Calculated properties

[DFT-HSE06] monoclinic PdMgO3 (space group #14): birefringence at 193 nm from the HSE06 band structure = 0.168, real part of the complex refractive index at 193 nm from HSE06 bands = 1.12